Task: estimate the HSE06 on r2SCAN geometries result for an O atom (bonded to 2 Ga and 2 Zn; 3.77 Å from the defect) at an O vacancy (charge 0; the missing O was bonded to 1 In, 1 Ga and 1 Zn; nearest metals Ga at 1.8 Å, In at 2.1 Å, Zn at 2.4 Å, Ga at 2.8 Å and Ga at 3.2 Å) in amorphous InGaZnO₄ (remark: such values missed their lab check; a learned potential made the glass; it may ionize in a larger cell).
Answer: electric quadrupole coupling constant C_Q of the O-17 nucleus -3.18 MHz